LiBGeS4 in No. 82, I-4 site ordering, fraction of unlike pairs = 78%
functional: PET-OMat-S+D3(BJ) (machine-learned potential)
total energy with respect to the I-4 configuration with 100% unlike-atom pairs: 31.09 meV atom⁻¹

KGaSiS4 in C2
functional: optB88-vdW
remark: doubtful: it includes the strain energy of another functional's geometry
total energy with respect to the I-4 configuration with 100% unlike-atom pairs: 35.87 meV atom⁻¹

NaAlSiO4 in I-4, I-4 order with 33% unlike pairs
functional: r²SCANh
remark: doubtful: it includes the strain energy of another functional's geometry
total energy with respect to the I-4 configuration with 100% unlike-atom pairs: 93.53 meV atom⁻¹

CsRbOsO4 in No. 5
functional: LDA
remark: doubtful: it includes the strain energy of another functional's geometry
total energy with respect to the I-4 configuration with 100% unlike-atom pairs: -0.326 meV atom⁻¹